Calculated properties

SnGeSi2O8 (Pmmm) was studied in GGA-PBEsol, where its average distance between Sn and its 6 nearest neighbours equals 1.989 Å.
ordered Cs2PbSn0.5Ge0.5I6 (Pm) was studied in DFT-LDA, where its average distance between Sn and its 6 nearest neighbours equals 3.147 Å and its average distance between Ge and its 6 nearest neighbours equals 3.014 Å.